an independent-particle absorption spectrum (r²SCAN, shifted to HSE06's gap) predicts that orthorhombic Rb5AsS4Br2 (space group Amm2) has a calculated absorption onset relative to the band gap of 0.37 eV, a birefringence (λ = 589 nm) of 0.012 and a 589 nm refractive index of 1.80. r²SCAN predicts that monoclinic Cs4HfO4 (space group P21/c) (gap: own, wavelength: 532, thickness: 500) has a calculated absorption onset relative to the band gap of 0.80 eV, a calculated Kane energy E_P of the lowest direct interband transition of 0.00 eV, a 532 nm refractive index of 1.86 and a birefringence (λ = 532 nm) of 0.024. an independent-particle absorption spectrum (r²SCAN, shifted to HSE06's gap) gives tetragonal Ba2AgScO4 (space group P4/mmm) (gap: HSE06, wavelength: 589, thickness: 500) a calculated absorption onset relative to the band gap of 0.26 eV, a 589 nm refractive index of 2.15 and a birefringence (λ = 589 nm) of 0.084. an independent-particle absorption spectrum (r²SCAN+rVV10, shifted to HSE06's gap) gives rhombohedral LiTaTeO6 (space group R3) a calculated absorption onset relative to the band gap of 0.39 eV, a birefringence (λ = 589 nm) of 0.017 and a 589 nm refractive index of 2.07. r²SCAN gives hexagonal RbPbIO6 (space group P6322) (gap: own, wavelength: 589, thickness: 500) a calculated absorption onset relative to the band gap of 0.86 eV, a calculated Kane energy E_P of the lowest direct interband transition of 0.02 eV, a 589 nm refractive index of 1.86 and a birefringence (λ = 589 nm) of 0.122. r²SCAN predicts that monoclinic Pb4Hf3TiO12 (space group Pm) (gap: own, wavelength: 589, thickness: 500) has a calculated absorption onset relative to the band gap of 0.13 eV, a calculated Kane energy E_P of the lowest direct interband transition of 3.42 eV, a 589 nm refractive index of 2.39 and a birefringence (λ = 589 nm) of 0.044. an independent-particle absorption spectrum (r²SCAN, shifted to HSE06's gap) predicts that monoclinic Cu2MgGeTe3S (space group Cm) has a calculated absorption onset relative to the band gap of 0.18 eV, a birefringence (λ = 589 nm) of 0.639 and a 589 nm refractive index of 3.29. an independent-particle absorption spectrum (r²SCAN+rVV10, shifted to HSE06's gap) predicts that tetragonal Ca2HgZnS4 (space group I-42m) has a calculated absorption onset relative to the band gap of 0.16 eV, a birefringence (λ = 589 nm) of 0.091 and a 589 nm refractive index of 2.36. an independent-particle absorption spectrum (r²SCAN, shifted to HSE06's gap) predicts that monoclinic HgZn2S3 (space group Cc) has a calculated absorption onset relative to the band gap of 0.03 eV. an independent-particle absorption spectrum (r²SCAN, shifted to HSE06's gap) gives monoclinic InAlTe3 (space group Cc) a calculated absorption onset relative to the band gap of 0.29 eV, a birefringence (λ = 589 nm) of 0.564 and a 589 nm refractive index of 3.49. an independent-particle absorption spectrum (r²SCAN, shifted to G0W0's gap) predicts that tetragonal Ga4GeSb2Se (space group I-4) has a calculated absorption onset relative to the band gap of 0.12 eV, a birefringence (λ = 589 nm) of 0.262 and a 589 nm refractive index of 4.60. an independent-particle absorption spectrum (r²SCAN, shifted to HSE06's gap) gives orthorhombic CuInTeS (space group I212121) a calculated absorption onset relative to the band gap of 0.03 eV, a birefringence (λ = 589 nm) of 0.158 and a 589 nm refractive index of 3.29. an independent-particle absorption spectrum (r²SCAN+rVV10, shifted to HSE06's gap) gives tetragonal NaZn(OH)3 (space group P42bc) (gap: HSE06, wavelength: 589, thickness: 500) a calculated absorption onset relative to the band gap of 0.11 eV, a 589 nm refractive index of 1.60 and a birefringence (λ = 589 nm) of 0.016. an independent-particle absorption spectrum (r²SCAN, shifted to HSE06's gap) predicts that tetragonal Ag2CuAsS4 (space group I-4) has a calculated absorption onset relative to the band gap of 0.02 eV. an independent-particle absorption spectrum (r²SCAN, shifted to HSE06's gap) predicts that orthorhombic In8SiO14 (space group Pmc21) has a calculated absorption onset relative to the band gap of 0.23 eV, a birefringence (λ = 589 nm) of 0.003 and a 589 nm refractive index of 1.95. As measured, PbS (Fm-3m) has a refractive index of 3.91. an independent-particle absorption spectrum (r²SCAN, shifted to HSE06's gap) predicts that galena (PbS) (space group Fm-3m) (gap: HSE06, wavelength: 248, thickness: 500) has a calculated absorption onset relative to the band gap of 0.16 eV, a 248 nm refractive index of 1.39 and a birefringence (λ = 248 nm) of 0.000. an independent-particle absorption spectrum (r²SCAN, shifted to HSE06's gap) gives orthorhombic Cs2SnP2 (space group Ibam) (gap: HSE06, wavelength: 589, thickness: 500) a calculated absorption onset relative to the band gap of 0.37 eV, a 589 nm refractive index of 2.64 and a birefringence (λ = 589 nm) of 0.355. an independent-particle absorption spectrum (r²SCAN, shifted to HSE06's gap) gives monoclinic Bi6TiO8(PO4)2 (space group C2) a calculated absorption onset relative to the band gap of 0.35 eV, a birefringence (λ = 589 nm) of 0.063 and a 589 nm refractive index of 2.18. an independent-particle absorption spectrum (r²SCAN, shifted to HSE06's gap) gives tetragonal Ba2MgGe2O7 (space group P-421m) (gap: HSE06, wavelength: 193, thickness: 500) a calculated absorption onset relative to the band gap of 0.19 eV, a 193 nm refractive index of 2.05 and a birefringence (λ = 193 nm) of 0.099. an independent-particle absorption spectrum (r²SCAN, shifted to HSE06's gap) gives monoclinic SrCaYBiO6 (space group P21) a calculated absorption onset relative to the band gap of 0.32 eV, a birefringence (λ = 589 nm) of 0.015 and a 589 nm refractive index of 2.03. r²SCAN gives orthorhombic AgIrF7 (space group Pnma) (gap: own, wavelength: 589, thickness: 500) a calculated absorption onset relative to the band gap of 0.03 eV, a 589 nm refractive index of 2.07 and a birefringence (λ = 589 nm) of 0.522. an independent-particle absorption spectrum (r²SCAN, shifted to HSE06's gap) gives monoclinic Sr2Hf3O8 (space group C2/m) (gap: HSE06, wavelength: 589, thickness: 500) a calculated absorption onset relative to the band gap of 0.27 eV, a 589 nm refractive index of 1.89 and a birefringence (λ = 589 nm) of 0.080. an independent-particle absorption spectrum (r²SCAN, shifted to HSE06's gap) gives orthorhombic Zn2PN3 (space group Cmc21) (gap: HSE06, wavelength: 589, thickness: 500) a calculated absorption onset relative to the band gap of 0.88 eV, a 589 nm refractive index of 2.18 and a birefringence (λ = 589 nm) of 0.009. an independent-particle absorption spectrum (r²SCAN+rVV10, shifted to HSE06's gap) gives monoclinic Cu3TaTeSe2S (space group Cm) a calculated absorption onset relative to the band gap of 0.63 eV, a birefringence (λ = 589 nm) of 0.156 and a 589 nm refractive index of 3.01.